Task: estimate the HSE06 hybrid DFT result for a (010) film of Ba2InPbP (about 10 Å thick (on the ordered crystal's own axes)).
Answer: calculated band gap 0.44 eV

Q: What does HSE06 hybrid DFT give for the (110) surface of TiTa2 (I4/mmm) (13.9 Å film)?
A: The calculated band gap is 0.00 eV.

Q: What does r2SCAN meta-GGA give for the (100) surface of Mn3Fe (I4/mmm) (3.5 Å film)?
A: The calculated band gap is 0.00 eV.

Task: estimate the HSE06 hybrid DFT result for Ba3Sr3Sn2Te8 (Pm, #6).
Answer: calculated band gap 1.44 eV